First-principles data

a 6-atom Mo cluster on bare β-Mo2N(001), unreacted with the surface / PBEsol (remark: the same calculation in r2SCAN+rVV10 missed its lab check) / energy of the heaped or upright form less the flat-lying form: 0.36 eV
gold cluster (n = 6) on a bare TaN(100) substrate in the distorted cubic phase, no chemical reaction with the support / r2SCAN+rVV10 (remark: this method missed its lab check; the thin slab's layers came apart, and that gain counts as binding; the slab's magnetism may be an artefact; a soft, vacancy-free slab, unlike the real crystal) / energy of the heaped or upright form less the flat-lying form: 0.50 eV
Rh_2 on TiN(111) with the next N plane completely substituted by O, no chemical reaction with the support / r2SCAN+rVV10 (remark: this method missed its lab check; rests on an intact structure that is metastable against reacting with the surface; an idealized termination) / energy of the heaped or upright form less the flat-lying form: 0.97 eV
Ru cluster with 6 atoms on W(110), no chemical reaction with the support / RPBE (remark: the same calculation in r2SCAN+rVV10 missed its lab check) / energy of the heaped or upright form less the flat-lying form: 2.57 eV
Ta_5 cluster on monolayer WSe₂, no chemical reaction with the support / rev-vdW-DF2 (remark: the same calculation in r2SCAN+rVV10 missed its lab check; rests on an intact structure that is metastable against reacting with the surface; the flat form isn't level) / energy of the heaped or upright form less the flat-lying form: -2.06 eV
cluster of 3 iridium atoms on the (101) face of α-cristobalite SiO₂ bearing 4.9 silicon-bound CH₃ groups per square nanometer, no chemical reaction with the support / rev-vdW-DF2 (remark: the same calculation in r2SCAN+rVV10 missed its lab check; rests on an intact structure that is metastable against reacting with the surface) / energy of the heaped or upright form less the flat-lying form: -0.28 eV
a 3-atom Sn cluster on graphene, unreacted with the surface / PBEsol (remark: the same calculation in r2SCAN+rVV10 missed its lab check; the heaped form may be barely stable, or a saddle) / energy of the heaped or upright form less the flat-lying form: 0.02 eV
a 2-atom Pt cluster on hydroxylated α-Al2O3(0001), with 15.3 bridging OH per nm², unreacted with the surface / r2SCAN+rVV10 (remark: this method missed its lab check) / energy of the heaped or upright form less the flat-lying form: -0.78 eV